Within r2SCAN+rVV10, substitutional bismuth on the selenium site (BiSe) (3-fold site) in γ-Sr2GeSe4 (1 in 16) is found to have an energy of substitution of 2.49 eV.
Substitutional tantalum on the tin site (TaSn) (site 1 of 2) in triclinic ZrSnS4 in P1 (1 in 4) was studied in optB88-vdW (remark: doubtful: it includes the strain energy of another functional's geometry), where its energy of substitution equals -3.00 eV.
Within GGA-PBEsol, substitutional antimony on the manganese site (SbMn) in monoclinic Na2MnGeO4 in Pc (1 in 4) is found to have an energy of substitution of 2.56 eV.
Within PET-OMat-S+D3(BJ) (machine-learned potential), substitutional nickel on the silicon site (NiSi) in B20 RuSi (1 in 16) is found to have an energy of substitution of 2.39 eV.
Substitutional nickel on the iron site (NiFe) in tetragonal Fe2TlS2 in I4/mmm (1 in 10) was studied in MS0 (remark: doubtful: it includes the strain energy of another functional's geometry), where its energy of substitution equals 0.04 eV.
Within GGA-PBEsol, substitutional zinc on the magnesium site (ZnMg) (site 3 of 3) in orthorhombic Mg5Y3 in Cmmm (1 in 20) is found to have an energy of substitution of -0.38 eV.
Substitutional bismuth on the tantalum site (BiTa) in L12 TaCo3 in Pm-3m (1 in 8) was studied in HSE, where its energy of substitution equals 2.84 eV.
Substitutional lithium on the zinc site (LiZn) in rhombohedral Ca2Rh3Zn in R-3m (1 in 4) was studied in vdW-DF3-opt2 (remark: doubtful: it includes the strain energy of another functional's geometry), where its energy of substitution equals 0.87 eV.
Bi substituting for Se (site 6 of 7) in Sn3GeSSe7 in P3m1 (1 in 21) was studied in rev-vdW-DF2 (remark: doubtful), where its energy of substitution equals 0.81 eV.
Within BLYP, P substituting for O (site 2 of 3) in Pb3Hf2SnO9 in P3m1 (1 in 18) (remark: doubtful: it includes the strain energy of another functional's geometry) is found to have an energy of substitution of 5.65 eV.
Sn substituting for C (site 6 of 6) in GeSiC3 in Cm (1 in 18) was studied in SCAN+rVV10 (remark: doubtful: it includes the strain energy of another functional's geometry), where its energy of substitution equals 0.71 eV.
Substitutional yttrium on the strontium site (YSr) in tetragonal SrLa2Ag in P4mm (1 in 8) was studied in HSE, where its energy of substitution equals 0.15 eV.